Calculated properties

- SnSe2 (R-3m): rVV10 (remark: doubtful) extinction coefficient at 589 nm 1.031